Simulation summary

When trigonal ordered Ba$_{0.25}$Sr$_{0.75}$Cu (P3m1, trigonal) is calculated with r²SCAN+rVV10, the C14 is 0.1 GPa.

When tetragonal ordered VMn$_{2}$Ge$_{0.5}$Si$_{0.5}$ (P4/mmm, tetragonal) is calculated with r2SCAN, the C12 is -1.6 GPa and the C66 is 15.9 GPa.

When tetragonal Al$_{4}$CuPt$_{3}$Sr$_{2}$ (P-4m2, tetragonal) is calculated with r2SCAN, the C44 is 20.0 GPa.

When triclinic Fe$_{4}$MgP$_{12}$O$_{36}$ (P1, triclinic) is calculated with r²SCAN+U, the C66 is 44.6 GPa and the C16 is 0.8 GPa.

When tetragonal Pd$_{2}$FeSc$_{3}$ (P4/mmm, tetragonal) is calculated with r2SCAN, the C11 is 135 GPa, the C12 is 97.1 GPa and the C33 is 150 GPa.

When tetragonal Ni$_{5}$SbAs (P4/mmm, tetragonal) is calculated with r2SCAN, the C66 is 41.5 GPa.

We ran r2SCAN on tetragonal WTi (P4/nmm, tetragonal) and found that its C44 is 51.6 GPa.

We ran r2SCAN on tetragonal Sn$_{3}$Pd$_{4}$YSr$_{2}$ (P-4m2, tetragonal) and found that its C44 is 7.8 GPa.

When cubic Pd$_{7}$Ni (Fm-3m, cubic) is calculated with r2SCAN, the C11 is 233 GPa, the C12 is 156 GPa and the C44 is 85.5 GPa.

When trigonal BaMoP$_{2}$O$_{8}$ (P-3, trigonal) is calculated with r²SCAN+U, the C44 is 23.4 GPa and the C14 is 6.2 GPa.

When VWCr2 (Fm-3m) is calculated with r2SCAN, the C44 is 63.2 GPa.

When orthorhombic NiV$_{5}$ (Cmmm, orthorhombic) is calculated with r2SCAN, the C11 is 284 GPa.

We ran r2SCAN on La6RuRhIn2 (R-3) and found that its C33 is 63.7 GPa, its C44 is 21.2 GPa and its C14 is -0.2 GPa.

We ran r2SCAN on orthorhombic Ir$_{5}$Ca$_{2}$Si$_{4}$ (Fmmm, orthorhombic) and found that its C33 is 247 GPa.

We ran r2SCAN on tetragonal CoV$_{7}$ (I4/mmm, tetragonal) and found that its C11 is 266 GPa, its C12 is 168 GPa and its C13 is 136 GPa.

When tetragonal ordered LaIr$_{2}$Sb$_{1.5}$As$_{0.5}$ (P-4m2, tetragonal) is calculated with r2SCAN, the C11 is 195 GPa, the C12 is 107 GPa, the C13 is 126 GPa, the C33 is 216 GPa, the C44 is 54.5 GPa and the C66 is 47.7 GPa.